Simulation summary

Crystal	Symmetry	Case	Method	Remark	Result
trigonal Na2KCsTe2	P-3m1	-	PET-OMAD-S+D3(BJ) (machine-learned potential)	-	volume 33.2 Å³/atom
orthorhombic Ga12Ru3Fe	Amm2	+3.6% (001) biaxial strain, out-of-plane dimension fixed	r2SCAN	-	energy relative to the unstrained cell 35.07 meV/atom; mean in-plane stress, positive in tension 8.393 GPa
WTiSi3C5	P3m1	-	r2SCAN	doubtful: the cell's symmetry or starting geometry may have kept it from a lower structure	mean distance to the nearest neighbour 1.922 Å; shortest distance from Ti to its first shell of neighbours 1.980 Å; longest distance from Ti to its first shell of neighbours 2.126 Å
NiPdO2	I4122	-	r2SCAN	-	volume 11.1 Å³/atom
tetragonal RhRuSrAs2	I-4m2	-	PBEsol	-	elastic constant C33 88.99 GPa; elastic constant C44 24.84 GPa; Drude plasma energy (mean over directions) 3.565 eV; Drude plasma energy (in the basal plane) 3.682 eV; Drude plasma energy (along c) 3.319 eV; resistivity times mean free path, ρλ (mean over directions) 19.45 10⁻¹⁶ Ω m²
tetragonal Zn2AsBr	I-42d	-	PBEsol	-	elastic Debye temperature 212.7 K
orthorhombic InCu2Ca2	Immm	-	r2SCAN+SOC	-	volume 22.3 Å³/atom
delafossite CuYO2	R-3m	-2% strain applied along the [11-20] axis	PBEsol	-	lowest optical phonon at the zone centre (negative if imaginary) 123.3 cm⁻¹; mean electronic relative permittivity 5.087; long-wavelength refractive index (mean over directions) 2.255
Y3LiCu2	P4/mmm	-	HSE06	without LO-TO splitting	highest zone-center phonon frequency 337 cm-1
cubic HgMg3S4	P-43m	pressurized to 4 GPa	PBEsol	-	calculated smallest direct gap 2.099 eV
orthorhombic InSc2Ag	Pmmm	-	HSE06	-	formation energy -0.42 eV/atom
cubic NiTaSi	F-43m	-	PBEsol	-	elastic constant C44 81.00 GPa; Drude plasma energy (mean over directions) 4.727 eV; resistivity times mean free path, ρλ (mean over directions) 9.183 10⁻¹⁶ Ω m²; Poisson's ratio (Hill average) 0.327; longitudinal speed of sound in a polycrystal 5.535 km/s; transverse speed of sound in a polycrystal 2.807 km/s
cubic Ag2LaCa	Fm-3m	-	PBEsol	without LO-TO splitting	highest zone-center phonon frequency 168 cm-1
monoclinic Sn4GeSi3	Cm	-	r2SCAN	-	formation energy 0.12 eV/atom
monoclinic AlGaIn2Se4	C2	-	r2SCAN	-	calculated band gap 1.55 eV
tetragonal PdLaMgSi2	I-4m2	-	mBEEF	-	volume 19.0 Å³/atom